DFT results

| crystal | symmetry | theory | energy of formation [eV/atom] |
|---|---|---|---|
| Hg2Mo3I7Br | P-1 | r2SCAN+rVV10 | -0.42 |
| CmSb₁₂As₁₁Te₃₆ | Cm | r2SCAN+rVV10 | -0.11 |
| Sr₆Te₂O₁₃ | P1 | r2SCAN | -2.36 |
| TmV17B36 | P6/mmm | r2SCAN | -0.75 |
| PtTlPb | P4/mbm | r2SCAN+rVV10 | -0.13 |
| Li₂NiO₃ | Fddd | r2SCAN+U | -1.60 |
| BiAsO₃ | P2₁/m | r2SCAN+rVV10 | -1.36 |
| cesium tetragermanate | P6₃/m | r2SCAN | -1.88 |